the first transition state in the aqueous cleavage of the Si-O bond of SiF3-OAl(OH)2(H2O) (a cluster model of a silicate of Al) by HF with H3O⁺, 3 further explicit waters, etchant at 1 mol/L, its parts already together, associative path; at this point: Si-F forms by ωB97M-V/SMD//B3LYP-D4 => Si-O Wiberg bond order (bond to the leaving group) 0.88, intrinsic atomic orbital charge on the central Si 2.05 e, intrinsic atomic orbital charge on the leaving O -1.06 e, Si-F Wiberg bond order (forming bond) 0.20
wurtzite ZnO with Be on 8.33% of the cation sites, (0001) film at -2% biaxial strain, one quasi-random Zn44Be4O48 cell, uniform polarization reversal through the layered hexagonal structure by DFT (r2SCAN) (remark: not checked against measurements) => switching barrier 316.7 meV per formula unit, energy of the reversed state relative to the start, with the dopants left in place 0.0 meV per formula unit, spontaneous polarization (half the charge switched along c) 95.9 μC/cm²
ordered Ga0.5Al0.5Sb (No. 115), interstitial carbon atom, chemically ordered alloy by r²SCAN+rVV10 (remark: the spin is unsure; a lower state may be missing) => local moment on the C atom (charge -1, in its PAW sphere) 0.04 μB
amorphous Ga-Zn oxide (Ga:Zn = 2:1), O atom (bonded to 3 Ga; 2.70 Å from the defect) at interstitial H (charge -1; as H on metal; nearest metals Ga at 1.6 Å, Zn at 1.8 Å, Ga at 3.0 Å, Ga at 3.1 Å and Ga at 3.2 Å) by DFT (r2SCAN) (remark: not checked against measurements; a learned potential made the glass; usually not the lowest form at this charge; includes a lasting rearrangement of the glass; without the cell's charged background, about 0.2 eV higher per unit of positive charge; with the core hole its sign may differ) => initial-state O 1s binding-energy shift (relative to its element's mean in the defect-free film) 0.51 eV, initial-state O 1s binding-energy shift (relative to the same atom without the defect) 0.36 eV